First-principles data

Q: What does r2SCAN give for the neutral Hᵢ defect in tetragonal lanthanum iridium tin germanide La₂Ir₄Sn₃Ge in P4̄m2 (30-atom cell)?
A: The mean density of states in a window of roughly ±0.4 eV centred on EF is 0.466 states/eV per atom.

Task: estimate the PBEsol result for monoclinic bismuth tin arsenide Bi₂Sn₃As₆ in Cm.
Answer: mean density of states in a window of roughly ±0.4 eV centred on EF 0.296 states/eV per atom

Q: What does PBEsol give for tetragonal V₈Ni intermetallic in I4/mmm?
A: The mean density of states in a window of roughly ±0.4 eV centred on EF is 1.169 states/eV per atom.

Q: What does r2SCAN give for the In_Sn defect in monoclinic ordered Sn₀.₁₂₅Ge₀.₈₇₅ in C2/m (1 in 4)?
A: The mean density of states in a window of roughly ±0.4 eV centred on EF is 0.131 states/eV per atom.

Q: What does GFN1-xTB (tight binding) give for rhombohedral scandium zirconium selenide ScZr₄Se₈ in R3̄m (remark: doubtful: it relaxed to a cell whose proportions differ from the given one's by over 8%)?
A: The mean density of states in a window of roughly ±0.4 eV centred on EF is 2.990 states/eV per atom.

Q: What does BEEF-vdW give for triclinic zirconium niobium carbide ZrNb₅C₅ in P1̄?
A: The mean density of states in a window of roughly ±0.4 eV centred on EF is 0.389 states/eV per atom.

Q: What does HISS give for tetragonal FeCo₅Pt₆ intermetallic in P4/mmm (remark: doubtful: the cell isn't fully relaxed)?
A: The mean density of states in a window of roughly ±0.4 eV centred on EF is 0.373 states/eV per atom, the spin polarization near EF is -54.65 % and the largest local spin magnetic moment μ_spin is 3.538 μB.

Q: What does rev-vdW-DF2 give for the neutral V_Pd defect in trigonal palladium nickel telluride Pd₂NiTe₆ in P3̄1m (27-atom cell)?
A: The mean density of states in a window of roughly ±0.4 eV centred on EF is 0.525 states/eV per atom.

Q: What does PBEsol give for the Zr_Y defect in monoclinic yttrium aluminum silicide Y₂Al₃Si₂ in C2/m (1 in 8)?
A: The mean density of states in a window of roughly ±0.4 eV centred on EF is 0.278 states/eV per atom.

Q: What does r2SCAN give for the Hf_Sc defect in tetragonal ScCuGa₂ intermetallic in P4/mmm (1 in 8)?
A: The mean density of states in a window of roughly ±0.4 eV centred on EF is 0.439 states/eV per atom.

Q: What does HSE06 give for HfRh6Ge3P in P-6m2?
A: The mean density of states in a window of roughly ±0.4 eV centred on EF is 0.324 states/eV per atom.

Task: estimate the PBEsol result for tetragonal Nb₂VPd₉ intermetallic in P4/mmm.
Answer: mean density of states in a window of roughly ±0.4 eV centred on EF 0.948 states/eV per atom, spin polarization near EF 48.01 % and largest local spin magnetic moment μ_spin 2.125 μB

Q: What does LDA give for NiSbTe in P213?
A: The mean density of states in a window of roughly ±0.4 eV centred on EF is 0.496 states/eV per atom.

Task: estimate the r2SCAN result for Co substituting for As in Cu3AsS4 in P-43m (1 in 4).
Answer: mean density of states in a window of roughly ±0.4 eV centred on EF 0.429 states/eV per atom

Q: What does PBEsol give for IrRu8 in C2/m?
A: The mean density of states in a window of roughly ±0.4 eV centred on EF is 0.999 states/eV per atom.

Task: estimate the HSEsol result for the neutral Y_Ca defect in rhombohedral CaY₂Al₉ intermetallic in R3̄m (48-atom cell).
Answer: mean density of states in a window of roughly ±0.4 eV centred on EF 0.384 states/eV per atom

Task: estimate the r2SCAN result for the neutral V_Sc defect in orthorhombic scandium tungsten bismuth oxide Sc₂WBiO₈ in Cmmm (24-atom cell).
Answer: mean density of states in a window of roughly ±0.4 eV centred on EF 0.458 states/eV per atom

Q: What does r2SCAN+SOC give for the neutral Pd_Zr defect (next to 5 Ge, 6 Pd and 4 Zr) in monoclinic zirconium palladium germanide ZrPdGe in P2₁/m (36-atom cell)?
A: The mean density of states in a window of roughly ±0.4 eV centred on EF is 0.361 states/eV per atom.

Q: What does r2SCAN give for Ta substituting for Nb in YNbSi in P4/nmm (1 in 8)?
A: The mean density of states in a window of roughly ±0.4 eV centred on EF is 0.750 states/eV per atom.

Q: What does HSE03 give for the neutral Hᵢ defect in tetragonal Ti₂Pt₂Pd intermetallic in P4/mbm (30-atom cell)?
A: The mean density of states in a window of roughly ±0.4 eV centred on EF is 0.458 states/eV per atom.

Task: estimate the r2SCAN result for orthorhombic Hf₅ZrP₂As₂ in Amm2.
Answer: mean density of states in a window of roughly ±0.4 eV centred on EF 0.485 states/eV per atom and formation energy referenced to the Cmcm phases of Hf₃PAs and Zr₃PAs 6.681 meV/atom

Task: estimate the r2SCAN result for the neutral V_Ge defect in rhombohedral barium palladium germanide BaPdGe₂ in R3̄m (52-atom cell).
Answer: mean density of states in a window of roughly ±0.4 eV centred on EF 0.338 states/eV per atom

Task: estimate the HISS result for monoclinic ScPtIn₂ intermetallic in C2/m.
Answer: mean density of states in a window of roughly ±0.4 eV centred on EF 0.417 states/eV per atom

Q: What does r2SCAN give for orthorhombic barium strontium iron oxide BaSrFeO₄ in Cmcm?
A: The mean density of states in a window of roughly ±0.4 eV centred on EF is 0.113 states/eV per atom and the largest local spin magnetic moment μ_spin is 3.230 μB.

Q: What does PBEsol give for the As_Te defect (site 3 of 3) in a sheet of HfZr₂Se₃Te₃ (1 in 9)?
A: The mean density of states in a window of roughly ±0.4 eV centred on EF is 0.215 states/eV per atom.

Q: What does r2SCAN give for the Se_Ru defect (site 1 of 2) in 9R-BaRuO₃ in R3̄m (1 in 6)?
A: The mean density of states in a window of roughly ±0.4 eV centred on EF is 0.554 states/eV per atom.

Q: What does r2SCAN+SOC give for the Zn_Au defect in tetragonal Sr₂Au intermetallic in I4/mcm (1 in 8)?
A: The mean density of states in a window of roughly ±0.4 eV centred on EF is 0.763 states/eV per atom.

Q: What does r2SCAN-L give for Sc4Ru3Ga in R-3m?
A: The mean density of states in a window of roughly ±0.4 eV centred on EF is 0.488 states/eV per atom.

Task: estimate the PBEsol result for a neutral La-on-Pd antisite in La2Pd2In in P4/mbm (30-atom cell).
Answer: mean density of states in a window of roughly ±0.4 eV centred on EF 0.721 states/eV per atom

Task: estimate the r2SCAN+SOC result for a neutral Mo vacancy (next to 8 Mo) in NbMo3 in P4/mmm (32-atom cell).
Answer: mean density of states in a window of roughly ±0.4 eV centred on EF 0.653 states/eV per atom

Q: What does vdW-DF2 give for the O_C defect in Ti₂AlC MAX phase in P6₃/mmc (1 in 8)?
A: The mean density of states in a window of roughly ±0.4 eV centred on EF is 0.433 states/eV per atom.

Q: What does HSE06 give for the neutral V_Al defect (12-fold site) in tetragonal MgPtAl₅ intermetallic in P4/mmm (28-atom cell)?
A: The mean density of states in a window of roughly ±0.4 eV centred on EF is 0.309 states/eV per atom.